Compound, Space group, Case, Functional, Result
Al2RhSi2, "C2/m, #12", -, r²SCAN, net moment 0.00 μB/atom
LaZn5(21-32), "P6/mmm, #191", -, r²SCAN, work function 3.69 eV
Cu3O14P4Zn, "P1, #1", -, "r²SCAN+U with the gap of HSE06, with independent particles", film's extinction coefficient k at 193 nm 0.13; film's refractive index n at 193 nm 1.68
Ca2Sn2Bi, Cmmm, no spin, r²SCAN+rVV10, volume 29.0 Å³/atom